Simulation summary

formula	system	functional	remark	result
Pca2₁ ZrO2 with 6.25% Al on cation sites, compensated by vacancies on 1.56% of O sites	ε = -1% (biaxial), (001) film, Zr30Al2O63 SQS supercell, uniform P reversal along the tetragonal-mediated path	r2SCAN+rVV10	-	saddle-point volume per cation site 33.22 Å³; calculated band gap (at the transition state) 3.98 eV
polar orthorhombic (Pca21) HfO2 with 50% Zr on the cation sites, the dopants filling adjacent cation planes in turn, normal to the a axis	polarization flipped uniformly in a stress-free Hf16Zr16O64 cell, polar layers and nonpolar spacers trading roles	r2SCAN+rVV10	another path to the same state is lower	saddle-point volume per cation site 35.78 Å³; calculated band gap (at the transition state) 5.14 eV
tetragonal (P42/nmc) ZrO2 with Mg on 6.25% of the cation sites and compensating vacancies on 3.12% of the O sites	stress-free, one quasi-random Zr30Mg2O62 cell	r2SCAN+rVV10	-	volume/cation 33.30 Å³
polar orthorhombic (Pca21) HfO2 with Ce on 6.25% of the cation sites	(111) film at +2% biaxial strain, one quasi-random Hf30Ce2O64 cell	r2SCAN+rVV10	-	volume/cation 34.42 Å³; average polar distortion amplitude per anion, measured from the fluorite positions 0.261 Å; mean in-plane stress (tensile positive) 7.1 GPa
Ce-alloyed polar Pca2₁ Hf0.5Zr0.5O2 with Ce on 6.25% of cation sites	biaxially strained (+3%) (111) film, single Hf15Zr15Ce2O64 SQS, coherent polarization reversal, O-crossing path through Pbcm (cation planes traversed)	r2SCAN+rVV10	-	saddle-point volume per cation site 34.56 Å³; calculated band gap (at the transition state) 2.21 eV
polar orthorhombic (Pca21) Hf0.5Zr0.5O2 with Al on 3.12% of the cation sites, Y on 3.12% of the cation sites and compensating vacancies on 1.56% of the O sites	stress-free, one quasi-random Hf15Zr15AlYO63 cell, uniform polarization reversal with the polar and spacer layers swapping roles	r2SCAN+rVV10	another path to the same state is lower	saddle-point volume per cation site 36.16 Å³; calculated band gap (at the transition state) 4.28 eV
Pca2₁ ZrO2 with Y on 6.25% and Nb on 6.25% of the cation sites	ε = 0% (biaxial), (001) film, Zr28Y2Nb2O64 SQS supercell, uniform P reversal along the tetragonal-mediated path	r2SCAN+rVV10	-	saddle-point volume per cation site 34.14 Å³; calculated band gap (at the transition state) 3.77 eV
polar orthorhombic (Pca21) Hf0.5Zr0.5O2 with Sc on 6.25% of the cation sites and compensating vacancies on 1.56% of the O sites	stress-free, one quasi-random Hf15Zr15Sc2O63 cell, uniform polarization reversal with the polar and spacer layers swapping roles	r2SCAN+rVV10	another path to the same state is lower	saddle-point volume per cation site 35.72 Å³; calculated band gap (at the transition state) 4.13 eV
wurtzite GaN with 8.33% Zn and 8.33% Si on the cation sublattice	film orientation (0001), 0% biaxial strain, Ga40Zn4Si4N48 simulation cell, one quasi-random structure	r2SCAN+rVV10	-	volume/cation 22.33 Å³; ratio of lattice constants c/a 1.631; average internal structural parameter u 0.3766; mean in-plane stress (tensile positive) 0.0 GPa
wurtzite ZnO with Mg on 16.7% of the cation sites	stress-free, one quasi-random Zn40Mg8O48 cell, uniform polarization reversal through the layered hexagonal structure	r2SCAN+rVV10	-	saddle-point volume per cation site 22.43 Å³; transition-state c/a ratio 1.309; calculated band gap (at the transition state) 1.74 eV
polar orthorhombic (Pca21) ZrO2 with Al on 6.25% of the cation sites, compensating vacancies on 1.56% of the O sites and uncompensated vacancies on 1.56% of the O sites	stress-free, one quasi-random Zr30Al2O62 cell, lowest unconstrained path found for polarization reversal in 32 formula units	r2SCAN+rVV10	the saddle is unconfirmed	saddle-point volume per cation site 33.23 Å³; calculated band gap (at the transition state) 1.74 eV
Si-alloyed polar Pca2₁ HfO2 with Si on 6.25% of cation sites	film orientation (001), -1% biaxial strain, Hf30Si2O64 simulation cell, one quasi-random structure	r2SCAN+rVV10	-	volume/cation 32.50 Å³; average polar distortion amplitude per anion, measured from the fluorite positions 0.232 Å; mean in-plane stress (tensile positive) -4.2 GPa
Pca2₁ Hf0.5Zr0.5O2 with 3.12% Mg on cation sites, compensated by vacancies on 1.56% of O sites	biaxially strained (0%) (111) film, single Zr16Hf15MgO63 SQS, coherent polarization reversal, O-crossing path through Pbcm (cation planes traversed)	r2SCAN+rVV10	-	saddle-point volume per cation site 32.99 Å³; calculated band gap (at the transition state) 3.94 eV
Pca2₁ Hf0.5Zr0.5O2 with 6.25% Sc on cation sites, compensated by vacancies on 1.56% of O sites	(001) film biaxially strained by -1%, one Hf15Zr15Sc2O63 SQS, P reversal in 32 f.u., lowest path found, path unconstrained	r2SCAN+rVV10	-	saddle-point volume per cation site 33.15 Å³; calculated band gap (at the transition state) 4.10 eV
Pca2₁ Hf0.5Zr0.5O2 with 6.25% Ga on cation sites and 3.12% F on anion sites	unstressed, disorder represented by a single Hf15Zr15Ga2O62F2 quasirandom cell	r2SCAN+rVV10	-	volume/cation 33.44 Å³; average polar distortion amplitude per anion, measured from the fluorite positions 0.257 Å
Gd-doped tetragonal (P42/nmc) HfO2 with Gd on 6.25% of cation sites and compensating vacancies on 1.56% of O sites	epitaxial constraint: polar phase (111), biaxial strain +3%, orientation of lowest energy for this phase, 1 SQS, Hf30Gd2O63	r2SCAN+rVV10	the tetragonal cell is distorted, and is tetragonal only on average	volume/cation 34.21 Å³; mean in-plane stress (tensile positive) 4.3 GPa